Computed values

[HSE] Rb₂SnSe₂O₈ (R3̄m, rhombohedral): bulk modulus = 37 GPa
[GGA-PBEsol] Ir₃Ge (Pm3̄m, cubic): bulk modulus = 308 GPa
[PET-MAD-S 1.6 (machine-learned potential)] Zn₂Hg₂SSe₃ (R3m, rhombohedral): bulk modulus = 55 GPa
[GGA-PBEsol] CrFe₃ (Pm3̄n, cubic) (remark: doubtful): bulk modulus = 203 GPa
[HSE] LaY4 (R-3m): bulk modulus = 34 GPa
[MACE-MPA-0 (machine-learned potential)] TiNi5Cu10 (Cmmm): bulk modulus = 145 GPa
[GGA-PBEsol] Co₅GaAl₄ (P4/mmm, tetragonal): bulk modulus = 196 GPa
[GGA-PBEsol] ZrTi₂V₆ (C2/m, monoclinic), with the lattice vectors of ZrTi₂Nb₆: bulk modulus = 56 GPa
[r²SCAN] Ag₇Ge (Fm3̄m, cubic), with the lattice vectors of Pd₇Ge: bulk modulus = 220 GPa
[MACE-MPA-0 (machine-learned potential)] MgMoF₆ (Fm3̄m, cubic): bulk modulus = 68 GPa
[r²SCAN] BaMgCu (P4/nmm, tetragonal): bulk modulus = 15 GPa
[r²SCAN] MgZrAg (P4/nmm, tetragonal): bulk modulus = 74 GPa
[SevenNet-0 (machine-learned potential)] Ca8Te3SeF8 (C2/m): bulk modulus = 46 GPa
[PET-OMat-S (machine-learned potential)] KTiTe₂ (R3m, rhombohedral): bulk modulus = 33 GPa
[GGA-PBEsol] Co₂N (Pbcn, orthorhombic): bulk modulus = 297 GPa
[GGA-PBEsol] Ni₂ZnSi₂ (C2/m, monoclinic): bulk modulus = 141 GPa
[GGA-PBEsol] AlBN₂ (P3m1, trigonal): bulk modulus = 253 GPa
[PET-OMAD-S (machine-learned potential)] In₅Bi₃S₃ (Pmm2, orthorhombic): bulk modulus = 24 GPa
[PET-MAD-S 1.6 (machine-learned potential)] CsSbH (C2/m): bulk modulus = 10 GPa
[PET-OMAD-S (machine-learned potential)] V₃C (Pnma, orthorhombic) (remark: doubtful: it relaxed to a cell whose proportions differ from the given one's by over 8%): bulk modulus = 244 GPa
[GGA-PBEsol] WCu₂Zn (P4/mmm, tetragonal): bulk modulus = 188 GPa
[GGA-PBEsol] NaLi2Rh3O6 (R-3): bulk modulus = 119 GPa
[PET-OMat-S (machine-learned potential)] In₂TiF₆ (C2/m, monoclinic): bulk modulus = 12 GPa
[rev-vdW-DF2] WAs₂ (I4/mcm, tetragonal): bulk modulus = 156 GPa